DFT results

| Crystal | Space group | Method | Result |
|---|---|---|---|
| rhombohedral Zn<sub>15</sub>Rh<sub>2</sub>Sc<sub>2</sub> | R-3m, No. 166 | r2SCAN | formation energy -0.29 eV per atom |
| monoclinic NbTi<sub>2</sub>Se<sub>6</sub> | C2/m, No. 12 | r2SCAN+rVV10 | reflectance (450 nm) 26 %; reflectance (550 nm) 25 %; reflectance (633 nm) 44 %; reflectance (650 nm) 46 % |
| orthorhombic Pd<sub>2</sub>Ir<sub>3</sub>La<sub>2</sub>B<sub>4</sub> | Fmmm, No. 69 | r2SCAN | mean Bader charge (La) 1.55 e; mean Bader charge (Ir) -0.84 e; mean Bader charge (Pd) -0.20 e; mean Bader charge (B) -0.05 e |
| triclinic GaPOS<sub>3</sub> | P1, No. 1 | r2SCAN | mean Bader basin volume (Ga) 11.9 Å³; mean Bader basin volume (P) 8.1 Å³; mean Bader basin volume (O) 17.5 Å³; mean Bader basin volume (S) 29.2 Å³ |
| Mn11Fe(PO4)12 | Pm | r2SCAN+U | bulk modulus 50 GPa |
| monoclinic Sn<sub>4</sub>AuSe<sub>2</sub>S | P2/m, No. 10 | r2SCAN+rVV10 | bulk modulus 62 GPa |
| orthorhombic Pt<sub>5</sub>RhNi<sub>6</sub> | Immm, No. 71 | r2SCAN | states at Fermi level with spin-orbit coupling 1.09 per eV per atom; cohesive energy with spin-orbit coupling 4.97 eV/atom |
| monoclinic U<sub>2</sub>LiCs<sub>3</sub>S<sub>6</sub> | C2/m, No. 12 | r2SCAN+rVV10 | spin polarisation of current 100 % |
| Gd4IrIn | F-43m | r2SCAN | electrons per atom (filled shells, Gd 5d) 2.1; band centre from the Fermi level (filled shells, Gd 5d) -1.70 eV; electrons per atom (filled shells, Gd 4f) 7.0; band centre from the Fermi level (filled shells, Gd 4f) -5.37 eV; electrons per atom (filled shells, Ir 5d) 8.0; band centre from the Fermi level (filled shells, Ir 5d) -2.74 eV |
| cubic Zn<sub>23</sub>Zr<sub>6</sub>B | Fm-3m, No. 225 | r2SCAN | nearest neighbours (Zr–B) 2.39 Å; nearest neighbours (Zn–Zn) 2.49 Å |
| tetragonal Cr<sub>5</sub>ZnS<sub>8</sub> | I-4m2, No. 119 | r2SCAN | bulk modulus 93 GPa |
| monoclinic YSbSe<sub>3</sub> | P2<sub>1</sub>/m, No. 11 | r2SCAN+rVV10 | bulk over shear modulus 2.01; longitudinal sound speed 3.17 km/s; transverse sound speed 1.74 km/s; mean sound speed 1.94 km/s; Debye temperature 189 K; minimum lattice thermal conductivity 0.40 W/(m K) |